Computed values

Ti$_{2}$Ta$_{2}$CoAl$_{7}$ (Imm2, orthorhombic) by HSE06 -> DOS within ~0.4 eV of E$_{F}$ 0.351 states/eV per atom, spin polarization near E$_{F}$ -3.83 %, maximum site-projected spin moment 1.942 Bohr magnetons
Sr$_{2}$Zr$_{2}$Sb$_{2}$OF$_{2}$ (I4/mmm, tetragonal), neutral Vac$_{\mathrm{Sr}}$ center, 36-atom cell by HSE12s -> DOS within ~0.4 eV of E$_{F}$ 0.238 states/eV per atom
Pt$_{2}$Cu$_{2}$Al (R$\bar{3}$m, rhombohedral), Au$_{\mathrm{Pt}}$ center, 1 in 14 by r²SCAN -> DOS within ~0.4 eV of E$_{F}$ 0.518 states/eV per atom
Ag$_{5}$Cu$_{4}$ (I4/mmm, tetragonal), Ni$_{\mathrm{Cu}}$ center (8-fold site), 25% Ni by mBEEF -> DOS within ~0.4 eV of E$_{F}$ 0.396 states/eV per atom
Sc$_{5}$Ti$_{3}$N$_{8}$ (R$\bar{3}$m, rhombohedral), In$_{\mathrm{Sc}}$ center (site 1 of 3), 20% In by WC -> DOS within ~0.4 eV of E$_{F}$ 0.278 states/eV per atom
Pt2AuAg3 (P-3m1) by r²SCAN -> DOS within ~0.4 eV of E$_{F}$ 0.348 states/eV per atom
Fe3Co5 (P4mm), Ga substituting for Co (site 1 of 5), 1 in 20 by r²SCAN -> DOS within ~0.4 eV of E$_{F}$ 0.674 states/eV per atom, spin polarization near E$_{F}$ -60.07 %, total magnetic moment per cell 69.59 Bohr magnetons, maximum site-projected spin moment 3.035 Bohr magnetons
Y3RhPd2Sn3 (P31m) by HSEsol -> DOS within ~0.4 eV of E$_{F}$ 0.293 states/eV per atom
In$_{3}$PAs$_{2}$ (P$\bar{3}$m1, trigonal), neutral Vac$_{\mathrm{P}}$ center, 24-atom cell by r²SCAN -> DOS within ~0.4 eV of E$_{F}$ 0.346 states/eV per atom
ScZrP$_{2}$ (R$\bar{3}$m, rhombohedral) by r²SCAN+SOC -> DOS within ~0.4 eV of E$_{F}$ 0.353 states/eV per atom
AgAu$_{5}$Zn$_{3}$Ga$_{6}$ (P$\bar{6}$2m, hexagonal), close pair by GGA-PBEsol -> DOS within ~0.4 eV of E$_{F}$ 0.356 states/eV per atom, energy change ΔE on forming the pair from isolated defects 0.040 eV
L12 PuAl$_{3}$, neutral Al$_{\mathrm{i}}$ center, 32-atom cell by LDA -> DOS within ~0.4 eV of E$_{F}$ 1.213 states/eV per atom, total magnetic moment per cell 0.000 Bohr magnetons, maximum site-projected spin moment 4.771 Bohr magnetons
Ti$_{4}$ZnN$_{3}$ (P6$_{3}$/mmc, hexagonal) by r²SCAN+D3(BJ)-ATM -> DOS within ~0.4 eV of E$_{F}$ 0.446 states/eV per atom
Ba2AgZn3 (Fmmm), neutral Zn interstitial, 24-atom cell by HSE06 -> DOS within ~0.4 eV of E$_{F}$ 0.613 states/eV per atom
Ni6InAl (P4/mmm) by r²SCAN -> DOS within ~0.4 eV of E$_{F}$ 0.690 states/eV per atom, spin polarization near E$_{F}$ -48.53 %, maximum site-projected spin moment 0.431 Bohr magnetons
ZrInTe (P4/nmm, tetragonal) by SCAN+rVV10 -> DOS within ~0.4 eV of E$_{F}$ 0.522 states/eV per atom